Computed values

Crystal  Symmetry  Functional  Silver mean force constant ⟨F⟩ calculated with PBEsol [N/m]
KAgBi2S4  R-3m  PBEsol, harmonic  33